Calculated properties

## Sc6Cu4AlIn (space group I4/mmm)
GGA-PBEsol results
energy of mixing from Sc3Cu2Al and Sc3Cu2In in the P4/mmm structure: 6.296 meV/atom

## MnBiSe2Br (space group Pnma)
HSE results
remark: not the ground state
net magnetic moment: 1.00 μB per atom

## MgIn3Sn2 (space group Cmmm), (010) surface plane, 7.1 Å thick
HISS results
work function: 4.16 eV

## BaAu3Si (space group I4mm), (100) surface plane, 7.0 Å thick
TM results
density of states within about 0.2 eV of the Fermi level: 0.434 states/eV per atom